fcc Sn by LAK (remark: doubtful) → density of states within about 0.4 eV of the Fermi level 0.523 states/eV per atom
GeBi2SeTe3, 2D sheet, 2L, θ = 180°, Se atop Bi by HSE03 (remark: doubtful: the step to a band edge, which was taken from another method's bands, may not hold here) → calculated band gap 0.00 eV
BiInSeTe2, 2D sheet, 2L, parallel, top-layer Te over bottom-layer In by PBEsol+D3 (remark: doubtful) → ionization potential 5.46 eV
CaCl2, 2D sheet, bilayer, parallel stacking, Cl over Cl by PBE+D3(BJ) → lattice constant a 4.066 Å, mean distance to the nearest neighbour 2.742 Å, height between the outermost atoms 9.334 Å, spacing of the two layers' centres 6.495 Å